{"compound": "UZnCsTe₃", "space_group": "No. 63", "method": "r²SCAN+rVV10 shifted to the HSE06 gap", "refractive index at 589 nm (along a)": 2.12, "refractive index at 589 nm (along b)": 2.58, "refractive index at 589 nm (along c)": 3.21}
{"compound": "Ca2PtCu3Sn4", "space_group": "P-4m2", "method": "r2SCAN", "plasma frequency [eV]": 5.40, "rms Fermi velocity [×10⁵ m/s]": 7.61, "resistivity times mean free path [×10⁻¹⁶ Ω m²]": 13.5, "lowest plasma frequency [eV]": 3.88, "highest plasma frequency [eV]": 6.01, "resistivity times mean free path along best axis [×10⁻¹⁶ Ω m²]": 11.1}
{"compound": "Zn₂Cu₂Ba₃P₄", "space_group": "No. 164", "method": "r2SCAN", "formation energy [eV per atom]": -0.85}
{"compound": "BaNi2Ga", "space_group": "R-3m", "method": "r2SCAN", "absorption of a small sphere in water (400 to 700 nm) [μm²/μm³]": 22, "absorption of a small sphere in water (700 to 1350 nm) [μm²/μm³]": 7.2}